DFT results

* Ta$_4$Mn (I4/m, #87): PET-OMat-S (machine-learned potential) (remark: without LO-TO splitting) highest phonon wavenumber at q = 0 (without LO–TO splitting) 212 cm^-1